Computed values

- N_O near the a-Al₂O₃/bixbyite In₂O₃(001) interface, 2.5 Å into the bixbyite In2O3 from interface 1: TASK (remark: one site in one model; a metastable level in HSE06; includes a wider rearrangement of the stack; the same calculation in HSE06 missed its lab check) ε(+3/+2) above E_V of bixbyite In₂O₃ 0.70 eV, ε(+2/+1) above E_V of bixbyite In₂O₃ 0.92 eV